Calculated properties

[GGA-PBE] CoIr [No. 123] (remark: doubtful): volume = 12.6 Å³/atom
[r²SCAN] Al4PAsSb2 [Cm], (010) surface, 10.4 Å film: electron affinity = 4.42 eV